DFT results

Ga$_{4}$B$_{9}$N$_{9}$S$_{4}$ in P3m1 by r2SCAN+rVV10 -> theoretical density 3.00 g/cc, ΔE vs. competing phases 17 meV per atom, E$_{coh}$ 5.98 eV per atom
CeOs$_{2}$Si$_{2}$ in I4/mmm by PBE -> theoretical density 11.12 g/cc, E$_{coh}$ 6.76 eV per atom, total density of states (TDOS) at E$_{F}$ 1.06 per eV per atom
CuPdF$_{6}$ in C2 by r2SCAN -> theoretical density 5.15 g/cc, ΔE vs. competing phases 8 meV per atom, E$_{coh}$ 3.26 eV per atom
CaPtGa in Pnma by r2SCAN+rVV10 -> theoretical density 8.64 g/cc, ΔE vs. competing phases -27 meV per atom, E$_{coh}$ 4.76 eV per atom, total density of states (TDOS) at E$_{F}$ 0.54 per eV per atom